With HSE06, we obtain for Ba incorporated on the Hf sublattice adjacent to Ba incorporated on the Hf sublattice in monoclinic HfO2 (charge -1, spin 1/2, about C1 symmetry, nucleus: O with 1 O at 2.01 Å and 3 Hf at 2.07 to 2.28 Å, 2.01 Å from the atom with the most spin) (remark: this charge is never the stable one) an isotropic ¹⁷O HFCC of -94.2 MHz, a ¹⁷O anisotropic HFCC A_aniso (A∥ = A_iso + 2A_aniso) of -70.5 MHz, a CQ(¹⁷O) of -6.36 MHz, an electric field gradient asymmetry parameter of 0.08, a net spin within the atom's Voronoi cell of 0.433 electrons and a PAW-sphere s spin population of the atom of 0.014 electrons.
Calculations on an ordered monolayer of the phosphonic acid C11H26NO3P (R-PO(OH)2 → RPO3H* + H*, R = 11-aminoundecyl, H* on a surface anion) on pristine α-Al2O3(0001) (packing density 5.11 molecules/nm², 1 per supercell) with optB88-vdW on rev-vdW-DF2 geometries (remark: this kind of calculation missed its lab check; such changes were mostly too negative; protons moved, so the layer isn't quite the equation's product; includes a rearrangement of the surface) yield a ΔWF upon coating (vacuum-level offset, band bending not included) of -0.32 eV.
Calculations on a surface O atom (bonded to Si, and to Zr of the adsorbate; 0.4 Å below the adsorbate-free surface's top heavy atom) beside the adsorbed product of the step O-Zr(NMe2)3* + O → O-Zr(NMe2)2(NMeCH2)* + OH (earlier: Zr(NMe2)4 binds at O-H and loses NMe2 as HNMe2) on SiO2(101) (α-cristobalite, single SiOH: 4.9 nm⁻²) (0.61 nm⁻² coverage) with r²SCAN+rVV10 (remark: the product may have lower forms) yield a d(O–Si) of 1.59 Å and a substrate–adsorbate bond distance d(O–Zr) of 2.01 Å.
With r²SCAN+rVV10//rev-vdW-DF2, we obtain for the surface reaction SiH2Cl_ads → SiHCl_ads + H_ads on C54-type TiSi2(131) terminated by both Si and Ti atoms (axis convention a < b < c) (remark: the same calculation in rev-vdW-DF2 missed its lab check) an intrinsic activation energy of the surface step, from the adsorbed reactant of 0.39 eV.
Calculations on N incorporated on the O sublattice adjacent to Ag incorporated on the Zn sublattice in wurtzite ZnO in P6_3mc, no. 186 (charge -1, spin 1/2, about C3v symmetry, nucleus: O with 4 Zn at 1.95 to 1.99 Å, 3.29 Å from the atom with the most spin, mean of 6 alike) with HSE06 yield an isotropic ¹⁷O HFCC of 1.66 MHz, a ¹⁷O anisotropic HFCC A_aniso (A∥ = A_iso + 2A_aniso) of -0.18 MHz, a CQ(¹⁷O) of -0.34 MHz, an electric field gradient asymmetry parameter of 0.79 and a net spin within the atom's Voronoi cell of -0.001 electrons.
With r²SCAN ΔSCF, we obtain for Zr incorporated on the Sc sublattice adjacent to N incorporated on the O sublattice in cubic Sc2O3 (charge 0, on the Sc site with 6 O at 2.08 to 2.16 Å, atom: O with 1 Zr at 2.09 Å and 3 Sc at 2.13 to 2.20 Å, 2.1 Å from the defect) (remark: such values missed their lab check) an O 1s BE shift vs. pristine crystal of 0.27 eV, an O 1s BE shift due to initial-state effects, relative to the perfect lattice of 0.26 eV and a final-state term of the O 1s CLS (referenced to the defect-free bulk) of 0.01 eV.
Calculations on the reaction Rh(MeCp)(chd)* → Rh(MeCp)* + chd* on Rh(211) precovered with 7.3 CO per nm² (1.78 nm² cell, chd: 1,3-cyclohexadiene) with harmonic transition-state theory on RPBE//rev-vdW-DF2 (remark: the saddle has no imaginary mode on a rigid slab; the layer rearranges into a higher form than its reference, and a lower one may exist; the saddle is mainly another motion than the bond's breaking; may be too fast, as any rise to the separated fragments isn't counted) yield a log10 of the probability of reaction per impinging gas molecule at 300 °C, provided the layer does not block it of -38.7.
Calculations on the reaction MoCl4* + Si* → MoCl3* + SiCl* on Mo/Si-terminated tetragonal MoSi2(110) with harmonic transition-state theory on r²SCAN+rVV10//rev-vdW-DF2 (remark: the same calculation in rev-vdW-DF2 missed its lab check on barriers) yield a log10 of the site-normalized forward rate constant in s⁻¹ at unit coverages, 200 °C of 0.0, a log10 of the site-normalized forward rate constant in s⁻¹ at unit coverages, 300 °C of 2.4, a log10 of the site-normalized forward rate constant in s⁻¹ at unit coverages, 400 °C of 4.0 and a log10 kb (s⁻¹ per site, unit coverages) at 300 °C of 7.0.
Calculations on the reaction Ir(EtCp)(cod)* + O* → Ir(EtCp)* + cyclo[CH(O)CH2CH2CHCHCH2CH2CH]* on Ir(111) precovered with 5.0 O per nm² (1.61 nm² cell, cod: 1,5-cyclooctadiene) with r²SCAN+rVV10//rev-vdW-DF2 (remark: the same calculation in rev-vdW-DF2 missed its lab check on clean surfaces' barriers; the clean surface's value is doubtful; DFT didn't follow the whole path; the clean surface's cell may differ in width; it binds differently on the clean surface) yield a change in transition-state energy from the clean surface, with both energies relative to the gas of 2.22 eV.
With DD-r²SCAN, we obtain for In on Si's site next to interstitial C in diamond cubic Si in Fd-3m (net spin 1 μB at charge 0 and 0 μB at charge -1) (remark: such values missed their lab check) a relaxation energy in charge state 0, from the equilibrium geometry of charge state -1 of 0.10 eV, a Huang–Rhys factor for lattice relaxation after the charge-state change -1 → 0, evaluated in charge state 0 of 3.2, an effective harmonic phonon energy of the q = 0 potential energy curve in the 0/-1 configuration coordinate diagram of 30 meV, a relaxation energy in charge state -1, from the equilibrium geometry of charge state 0 of 0.10 eV, a Huang–Rhys factor for lattice relaxation after the charge-state change 0 → -1, evaluated in charge state -1 of 3.2 and an effective harmonic phonon energy of the q = -1 potential energy curve in the 0/-1 configuration coordinate diagram of 31 meV.
Calculations on diffusion of interstitial Rh in Ta2C in P-3m1, no. 164 with r2SCAN (remark: not checked against measurements) yield a migration energy in the (001) plane of 3.32 eV, an upper bound on the migration barrier for three-dimensional diffusion of 3.94 eV and a dissolution energy of Rh at the rate-limiting saddle point (reference: bulk rhodium) of 8.57 eV.
Calculations on a Cl atom (bonded to Al; accepting an H bond from N; one of 3 alike) of intact adsorbed AlCl3 on β-Si3N4(10-10) (4.5 NH2/nm², 4.5 NH/nm²) (0.76 nm⁻² coverage) with HSE06 ΔSCF on r²SCAN+rVV10 geometries (remark: its lab check passed, but had no case like this) yield a binding energy Eb of the chlorine 2p3/2 level with respect to the vacuum level of the surface without adsorbates (calibrated to one measured line) of 202.42 eV.
With PBEsol + Kubo-Greenwood, we obtain for aluminum atoms randomly occupying lanthanum lattice sites in Al2La in Fd-3m, no. 227 (La-site fraction 18%, overall site fraction 5.9/100, no phonons, direction-averaged) a residual (zero-temperature) resistivity of 91.7 μΩ cm and a residual resistivity per unit defect concentration of 16 μΩ cm per % of sites.
With optB88-vdW//rev-vdW-DF2, we obtain for the reaction N2H4* → 2 NH2* on Mo(321) precovered with 1.2 PhEt per nm² (1.67 nm² cell, PhEt: ethylbenzene) (remark: the same calculation in rev-vdW-DF2 missed its lab check on clean surfaces' barriers) an intrinsic activation energy of the surface step, from the adsorbed reactant of 0.11 eV and a reverse Ea relative to isolated adsorbed products of 3.68 eV.
With harmonic transition-state theory on RPBE//rev-vdW-DF2, we obtain for the reaction HCOOH* → HCOO* + H* on Ru(0001) precovered with 2.5 acac per nm² (1.59 nm² cell, acac: acetylacetonate) a log10 kb (s⁻¹ per site, unit coverages) at 300 °C of -0.7.
Calculations on the reaction W((CH3)3CN)2(N(CH3)2)2(g) + 12 O3(g) → W(s) + 12 CO(g) + 15 H2(g) + 2 N2(g) + 12 O2(g) with ωB97M(2) with measured sublimation enthalpies (remark: the same calculation in ωB97M-V missed its lab check) yield a reaction enthalpy at 298 K of -32.77 eV.
Calculations on the etch step *TiF2 + HCl(g) → *TiF2-Cl + H (on 1 O) (HCl splitting its H-Cl bond) on fluorinated anatase TiO2(101) with 5.2 terminal and 5.2 bridging F per nm² (1.16 nm² surface cell) with transition-state theory on r²SCAN+rVV10 (remark: not checked against measurements) yield a log10 of the forward rate per vacant site (s⁻¹) from the gas at a reactant partial pressure of 1 Torr and 25 °C of -16.9, a log10 of the forward rate per vacant site (s⁻¹) from the gas at a reactant partial pressure of 1 Torr and 250 °C of -8.7, a log10 of the forward rate per vacant site (s⁻¹) from the gas at a reactant partial pressure of 1 Torr and 600 °C of -4.2, a base-10 logarithm of the first-order rate constant in s⁻¹ for reaction of the adsorbed reactant at 25 °C of -11.2 and a base-10 logarithm of the first-order rate constant in s⁻¹ for reaction of the adsorbed reactant at 250 °C of -1.9.
Calculations on an added P atom in a-Ni50Ta50 (initial guess: largest voids, structure relaxed, mean across sites) with r2SCAN (remark: not checked against measurements; a learned potential made the glass) yield a solution energy with bulk phosphorus as the reference state of -1.56 eV and an insertion energy at the transition state of the easiest hop, with respect to bulk P of -0.33 eV.
Calculations on Br-doped In2O3 (Ia-3, 4.8×10²⁰ cm⁻³, 1.04% of O sites substituted) (periodic dopants in charge state q = 0, undoped lattice parameters from r2SCAN, w/o SOC) with r2SCAN (remark: the same calculation in HSE06 missed its lab check) yield an optical bandgap increase with EF raised rigidly in the undoped host bands to give the same electron count of 0.854 eV, an optical effective mass for the same electron doping modeled by a rigid Fermi-level shift in the undoped host of 0.329 m0 and an unscreened intraband plasma energy ħω_p of the dopant-free host with the Fermi level rigidly shifted to the same electron density of 1.41 eV.
With harmonic transition-state theory on r²SCAN+rVV10//rev-vdW-DF2, we obtain for the elementary step MoCl* → Mo* + Cl* on the Si-terminated Mo3Si(110) surface bearing 5.9 pre-adsorbed Si per nm² (surface cell area 1.35 nm²) (remark: the same calculation in rev-vdW-DF2 missed its lab check on clean surfaces' barriers; the surface itself rearranges) a 200 °C forward rate constant, log10(k/s⁻¹) of 6.9, a 300 °C forward rate constant, log10(k/s⁻¹) of 7.9 and a 400 °C forward rate constant, log10(k/s⁻¹) of 8.7.
Calculations on Be on Al's site next to a vacancy of N in wurtzite AlN in P63mc (charge 0, Cs symmetry) with PBEsol at r²SCAN's lattice yield an average Be–N bond length over 3 bonds to the defect Be of 1.711 Å.
Calculations on interstitial C near the SiO2/4H-SiC interfaces on both polar faces (model 3) (1.9 Å deep on the 4H-SiC side of interface 1, Si-face 4H-SiC(0001)/SiO2, 1 C + 2 Si bonds at q = +2, 4 Si bonds at q = -2) with HSE06 (remark: one site in one model; its depth differs with its charge) yield a total spin moment in charge state +1 of 1 μ_B, a nearest-neighbour distance of the C atom (C–C), q = +1 of 1.307 Å, an intrinsic atomic orbital (IAO) partial charge of C in charge state +1 of -0.54 e and a peak single-atom spin from Hirshfeld population analysis, on C, in the +1 charge state of 0.43 μ_B.